DFT results

r²SCAN gives KCu2VS4 (Ama2) a highest LO frequency of the IR-active modes of 497 cm-1.

r2SCAN and r2SCAN+rVV10 gives Cs2PtCl4 (P4/mmm) a highest LO frequency of the IR-active modes of 316 cm-1.

r2SCAN and r2SCAN+rVV10 predicts that BaAu2SnSe4 (I222, no. 23) has a highest LO frequency of the IR-active modes of 241 cm-1.

r²SCAN gives barium metatantalate (BaTa2O6) (P-31m, no. 162) a highest LO frequency of the IR-active modes of 702 cm-1.

r2SCAN and r2SCAN+rVV10 predicts that rock salt barium sulphide has a highest LO frequency of the IR-active modes of 258 cm-1. As measured, it has a zone-centre LO phonon of 230 cm⁻¹ (NaCl type).

r²SCAN gives Sr2PtHfO6 (C2/m, no. 12) a highest LO frequency of the IR-active modes of 764 cm-1.

r2SCAN and r2SCAN+rVV10 gives Ba2CdSe3 (Pnma, no. 62) a highest LO frequency of the IR-active modes of 204 cm-1.

PBEsol+U predicts that CaCoRuO6 (P312, no. 149) has a highest LO frequency of the IR-active modes of 665 cm-1.

r2SCAN+U and HSE06 gives Sr3Co2O5Cl2 (Imm2, no. 44) a highest LO frequency of the IR-active modes of 731 cm-1.

r²SCAN predicts that LiSrB3S6 (Cc, no. 9) has a highest LO frequency of the IR-active modes of 964 cm-1.

r²SCAN predicts that LuRhO3 (Pnma, no. 62) has a highest LO frequency of the IR-active modes of 670 cm-1.

r²SCAN predicts that Be2PN3 (Cmc2_1, no. 36) has a highest LO frequency of the IR-active modes of 1199 cm-1.